Within DFT (r2SCAN), Pd2AuAl2 [Cmc2_1] is found to have a palladium 4d occupation number per atom of 9.4, a band center ε_4d − EF of occupied Pd states of -3.55 eV, a gold 5d occupation number per atom of 9.6, a band center ε_5d − EF of occupied Au states of -5.60 eV, an aluminum 3p occupation number per atom of 2.2 and a band center ε_3p − EF of occupied Al states of -4.12 eV.